Ge1 O6 Si2 in C222, at 12 GPa by DFT-PBEsol => maximum first-shell bond length around silicon 1.596 Å, relative change in volume ΔV/V0 -9.702 %
Ge1 Hf1 Si3 Ti3 in Pm, +2% [001] uniaxial strain by DFT-PBE => maximum first-shell bond length around silicon 2.881 Å, average transverse strain -0.556 %
Nb1 Si4 Ti1 in Amm2, -1.5% (001) biaxial strain by DFT-PBE => maximum first-shell bond length around silicon 2.815 Å, εzz (z normal to the (001) plane) 1.181 %
Ge1 Hf1 O8 Si2 in Imm2, -2% (001) biaxial strain by DFT-PBEsol => maximum first-shell bond length around silicon 1.946 Å, εzz (z normal to the (001) plane) 1.285 %
Ge8 Si7 Sn1 in Pm, +1% (100) biaxial strain by DFT-PBEsol => maximum first-shell bond length around silicon 2.458 Å, εzz (z normal to the (100) plane) -0.630 %
Ge1 O4 Si1 in Cmmm, -1.5% (001) biaxial strain by DFT-PBEsol => maximum first-shell bond length around silicon 1.803 Å, εzz (z normal to the (001) plane) 0.915 %
Be1 Li2 O4 Si1 in C2221 by DFT-PBEsol => maximum first-shell bond length around silicon 1.649 Å
Si4 Ti3 W1 in Pm, +0.5% [100] uniaxial strain by DFT-PBEsol => maximum first-shell bond length around silicon 2.726 Å, average transverse strain -0.132 %
SiO2 in Cc, -1.2% uniaxial strain along [010] by DFT-r2SCAN => maximum first-shell bond length around silicon 1.616 Å, average transverse strain -0.130 %
Ge3 Ni2 Pt2 Si1 in Pm, -1.5% (010) biaxial strain by DFT-r2SCAN => maximum first-shell bond length around silicon 2.888 Å, εzz (z normal to the (010) plane) 1.821 %
Ge3 N8 Si2 Sn1 in Pm, +0.5% (001) biaxial strain by DFT (LDA) => maximum first-shell bond length around silicon 1.819 Å, εzz (z normal to the (001) plane) -0.316 %
PtNiSi2 in Pmc21 by DFT-PBE => maximum first-shell bond length around silicon 2.769 Å
calcio-olivine (Ca2SiO4) by DFT-r2SCAN => maximum first-shell bond length around silicon 1.657 Å
Si4GeSn3 in Cm, +2% uniaxial strain along [100] by DFT-r2SCAN => maximum first-shell bond length around silicon 2.605 Å, average transverse strain -0.443 %
Ni1 Ru1 Si2 in P21, +0.8% [001] uniaxial strain by DFT-PBEsol => maximum first-shell bond length around silicon 2.918 Å, average transverse strain -0.247 %
Nb1 Si4 Ta1 Zr2 in P2/m, +1% (100) biaxial strain by DFT-r2SCAN => maximum first-shell bond length around silicon 2.691 Å, εzz (z normal to the (100) plane) -1.324 %
Mg1 O6 Si2 Zn1 in Cm, -1% [010] uniaxial strain by DFT-PBEsol => maximum first-shell bond length around silicon 1.695 Å, average transverse strain 0.316 %
GeSiP2 in Cm, +1.5% biaxial strain in the (010) plane by DFT-PBEsol => maximum first-shell bond length around silicon 2.445 Å, εzz (z normal to the (010) plane) -0.536 %
Ge2 Si1 Sn1 in Cm, +2% (001) biaxial strain by DFT-r2SCAN => maximum first-shell bond length around silicon 2.485 Å, εzz (z normal to the (001) plane) -1.202 %
Pd1 Ru1 Si2 in P21/m, +2% (001) biaxial strain by DFT-PBE => maximum first-shell bond length around silicon 3.185 Å, εzz (z normal to the (001) plane) -1.527 %
Cr2 Mo1 Si6 in C222 by DFT-PBE => maximum first-shell bond length around silicon 2.649 Å
Ge1 Si1 in Pmma, +1% (001) biaxial strain by DFT-PBE => maximum first-shell bond length around silicon 2.434 Å, εzz (z normal to the (001) plane) -0.703 %
Ge1 Pd2 Si1 in Pmn21, -1% (010) biaxial strain by DFT-PBEsol => maximum first-shell bond length around silicon 2.862 Å, εzz (z normal to the (010) plane) 1.166 %
Mg1 O3 Si1 in Pbcn by DFT (LDA) => maximum first-shell bond length around silicon 1.668 Å
Ge1 Si2 Ti2 Zr1 in Cmmm, +1.5% [100] uniaxial strain by DFT-PBE => maximum first-shell bond length around silicon 3.035 Å, average transverse strain -0.537 %
Gd2 Ge1 Si1 in Amm2, -1.6% (001) biaxial strain by DFT-PBEsol => maximum first-shell bond length around silicon 2.521 Å, εzz (z normal to the (001) plane) 0.758 %
C3 Ge1 Si4 in Cm, -1.5% [010] uniaxial strain by DFT-PBE => maximum first-shell bond length around silicon 2.119 Å, average transverse strain 0.220 %
C1 Ge2 Si1 in Cm, +3% [001] uniaxial strain by DFT-r2SCAN => maximum first-shell bond length around silicon 2.477 Å, average transverse strain -0.673 %
Ge3 O8 Si1 in P2, +3% [100] uniaxial strain by DFT-PBE => maximum first-shell bond length around silicon 1.870 Å, average transverse strain -0.719 %
Ge3 N8 Si3 in Cc, +0.75% (001) biaxial strain by DFT-PBE => maximum first-shell bond length around silicon 1.779 Å, εzz (z normal to the (001) plane) -0.437 %
Ni1 Pd1 Si2 in P21/m, +1.5% (001) biaxial strain by DFT-PBEsol => maximum first-shell bond length around silicon 2.756 Å, εzz (z normal to the (001) plane) -1.045 %
Hf1 Si8 Ti3 in Amm2, -3% (100) biaxial strain by DFT-PBEsol => maximum first-shell bond length around silicon 3.072 Å, εzz (z normal to the (100) plane) 1.841 %